hydroxyl-covered monoclinic HfO2(-111) with OH densities of 2.3 nm⁻² (terminal) and 2.3 nm⁻² (bridging), surface Hf atom (bonded to 7 O; 1.6 Å below the adsorbate-free surface's top heavy atom) beside reacted SiMe3Cl (split into C3H9Si (on O) and Cl (on Hf)), 0.76 nm⁻² coverage | HSE06 ΔSCF on r²SCAN+rVV10 geometries (remark: its lab check passed, but had no case like this; its calibration, in a metal, may not carry over; other products may be lower; less sure for a transition metal in a compound) | core-level Hf 4f7/2 binding energy (from the vacuum level of the adsorbate-free surface, calibrated to one measured line): 21.54 eV